With r2SCAN molecular dynamics, we obtain for one impact of a neutral 25 eV Ar atom on hydroxylated monoclinic HfO$_2$ ($\bar{1}$11) with terminal and bridging OH densities of 2.3 and 2.3 nm⁻², after substitution of Cl for OH at 3.1 nm⁻² (incident along the normal, aimed at a point 0.1 Å from the highest Hf atom, on a line that passes 1.87 Å from O at the top and 0.10 Å from Hf 1.0 Å below the top, slab at 0 K) (remark: not checked against measurements; one trajectory, not a mean) an exit angle of the scattered Ar from the surface normal of 22 deg and a lab-frame scattering angle of reflected Ar w.r.t. its incident direction of 158 deg.